Calculations on B1 LaTe with GGA-PBE yield a density of states within about 0.2 eV of the Fermi energy of 0.735 states/eV per atom and a mean carrier speed at the Fermi energy of 6.078 10⁵ m/s.

Calculations on C₃GeNb₃Sn (Pmm2, No. 25) (on the lattice of GePb3C3Sn) with r²SCAN yield a density of states within about 0.2 eV of the Fermi energy of 0.459 states/eV per atom.

With rSCAN, we obtain for F₆KNaV (F-43m, No. 216) (-1% biaxial strain in the (001) plane) (remark: doubtful: the run may have ended in a false, metastable or unconverged electronic or spin state) a density of states within about 0.2 eV of the Fermi energy of 0.601 states/eV per atom, a spin polarization ratio near the Fermi energy of 100 % and a maximum site-projected spin moment of 0.979 μB.

Calculations on NiSi (Pmmn, No. 59) (+3.6% uniaxial strain along [010], other dimensions held) with GGA-PBE yield a density of states within about 0.2 eV of the Fermi energy of 0.302 states/eV per atom, a mean carrier speed at the Fermi energy of 5.616 10⁵ m/s, a strain energy of 9.444 meV/atom and a uniaxial stress (tension positive) of 7.288 GPa.

With GGA-PBE, we obtain for WC-type NV (P-6m2, No. 187) (remark: doubtful) a density of states within about 0.2 eV of the Fermi energy of 0.153 states/eV per atom.

Calculations on AsGaP₂Sb₂ (P3m1, No. 156) with GGA-PBEsol yield a density of states within about 0.2 eV of the Fermi energy of 0.214 states/eV per atom.

Calculations on Co₂Cu₃Ni (P-3m1, No. 164) with GGA-PBE yield a density of states within about 0.2 eV of the Fermi energy of 0.996 states/eV per atom, a spin polarization ratio near the Fermi energy of -70.51 % and a maximum site-projected spin moment of 1.507 μB.

With GGA-PBE, we obtain for NbO₆Sr₂Ti (P4/mmm, No. 123) (at 4 GPa) a density of states within about 0.2 eV of the Fermi energy of 0.196 states/eV per atom.

Calculations on Cd₃In (Immm, No. 71) (+1.6% uniaxial strain along [100]) with PBEsol+D3(BJ) yield a density of states within about 0.2 eV of the Fermi energy of 0.307 states/eV per atom and a uniaxial stress (tension positive) of 1.753 GPa.

With GGA-PBEsol, we obtain for AlCdCuNi (F-43m, No. 216) a density of states within about 0.2 eV of the Fermi energy of 0.373 states/eV per atom and a mean carrier speed at the Fermi energy of 8.637 10⁵ m/s.

With SCAN, we obtain for HfNTi (Cmmm, No. 65) (-1.5% uniaxial strain along [100]) a density of states within about 0.2 eV of the Fermi energy of 0.437 states/eV per atom.

Calculations on Ag₂AuSn (P3m1, No. 156) with GGA-PBEsol (remark: doubtful) yield a density of states within about 0.2 eV of the Fermi energy of 0.305 states/eV per atom.

Calculations on MoRu (P4/mmm) with GGA-PBE yield a density of states within about 0.2 eV of the Fermi energy of 1.061 states/eV per atom and a mean carrier speed at the Fermi energy of 6.044 10⁵ m/s.

With LDA, we obtain for PtSe₂Te₄Ti₂ (P3m1, No. 156) a density of states within about 0.2 eV of the Fermi energy of 0.510 states/eV per atom.

With BLYP, we obtain for GeIrPtSi (Pm, No. 6) (-1.5% biaxial strain in the (001) plane) a density of states within about 0.2 eV of the Fermi energy of 0.161 states/eV per atom.

Calculations on Ag5CuIn2 (Pmm2) (+3% uniaxial strain along [010], other dimensions held) with GGA-PBE yield a density of states within about 0.2 eV of the Fermi energy of 0.346 states/eV per atom, a strain energy of 5.297 meV/atom and a uniaxial stress (tension positive) of 2.799 GPa.